bare Mo(110), reaction MoO2Cl2 → MoO2Cl* + Cl* at a full inhibitor layer of benzoic acid (bound by PhCOOH → C7H5O2* + ½ H2; 2.0 per nm²), less one molecule per cell,, 1.54 nm² cell, gas at 10 Pa / transition-state theory on optB88-vdW//r2SCAN+rVV10 (remark: not checked against measurements; with estimated vibrations) / log10 of the site-normalized forward reaction rate in s⁻¹ at 400 °C, treating the reaction as irreversible: 4.2
clean C54-TiSi2(001) surface, H2O adsorbed on a full inhibitor layer of 3-hexyne (bound by hexyne → C6H9* + H*; 2.6 per nm²), 1.57 nm² surface unit cell / RPBE//r2SCAN+rVV10 (remark: r2SCAN+rVV10 missed its lab check on layers' densities and losses; the slab has a lower form) / molecular adsorption energy (negative if bound): 0.36 eV